Task: estimate the PBEsol+DMFT result for Co9ZnGa2 (P4/mmm) (-4.5% biaxial strain in the (001) plane, other dimensions held).
Answer: largest paramagnetic-state d-shell local moment at long times 0.552 μ_B, highest instantaneous on-site magnetic moment of the d electrons 1.490 μ_B and quasiparticle mass enhancement 1.914

Q: What does PBEsol+DMFT give for Co7Ni2Cu (P3m1) (-3.6% uniaxial strain along [0001])?
A: The largest paramagnetic-state d-shell local moment at long times is 0.775 μ_B, the highest instantaneous on-site magnetic moment of the d electrons is 1.609 μ_B and the quasiparticle mass enhancement is 2.119.

Q: What does PBEsol+DMFT give for Ta2Mn3Al (P4/mmm)?
A: The largest paramagnetic-state d-shell local moment at long times is 0.761 μ_B, the highest instantaneous on-site magnetic moment of the d electrons is 2.011 μ_B and the quasiparticle mass enhancement is 1.693.

Task: estimate the PBEsol+DMFT result for HfMnSb (No. 129).
Answer: largest paramagnetic-state d-shell local moment at long times 0.355 μ_B, highest instantaneous on-site magnetic moment of the d electrons 1.940 μ_B and quasiparticle mass enhancement 1.385